At the vdW-DF2 level, HgCdSBr (Cmmm) shows a ΔHf of -0.26 eV atom⁻¹.
At the GGA-PBE level, NaH3Se2O6 (P21/c) shows a ΔHf of -1.03 eV atom⁻¹. Experimentally, NaH3Se2O6 (P21/c) has a formation enthalpy of -1.1372 eV/atom (single crystal, 298.15 K, solution/reaction calorimetry).
According to vdW-DF-cx, rock-salt rubidium chloride has a ΔHf of -2.11 eV atom⁻¹. In the lab, it shows a formation enthalpy of -435.4 kJ/mol (B1, 298.15 K).
At the r2SCAN meta-GGA level, magnesium aluminum oxide spinel shows a ΔHf of -3.27 eV atom⁻¹. In the lab, it shows a formation enthalpy of -2310.4 kJ/mol (298 K).
At the OFR2 level, L21 SnMnPd2 shows a ΔHf of -0.41 eV atom⁻¹.
At the GGA-PBEsol level, LaOBr (P4/nmm) shows a ΔHf of -3.04 eV atom⁻¹.
According to HSE06 hybrid DFT, cubic rubidium hexabromotellurate(IV) has a ΔHf of -1.11 eV atom⁻¹.
At the r2SCAN+D4 level, Ta2Ba3Se9 (P2_1/c, monoclinic) shows a ΔHf of -1.51 eV atom⁻¹.